compound	space group	theory	result
Pt₂PdRh	No. 123	r²SCAN	interband ε2 (3 eV) 13; interband ε2 (5 eV) 4.5
Bi₅Rh₃Ce₂	No. 36	r²SCAN	mean Bader charge (Ce) 1.44 e; mean Bader charge (Rh) -0.80 e; mean Bader charge (Bi) -0.10 e
TlPdH2F8	P-1	r2SCAN+rVV10 shifted to the HSE06 gap	refractive index at long wavelengths 1.77; electronic permittivity 3.14; refractive index at 589 nm 1.86; birefringence at long wavelengths 0.331; birefringence at 589 nm 0.468; onset of direct absorption at 1 per μm 2.86 eV
InRaP	No. 62	r2SCAN+rVV10	colour CIELAB (L*) 70; colour CIELAB (a*) -2; colour CIELAB (b*) -1; colour CIELAB (C*) 2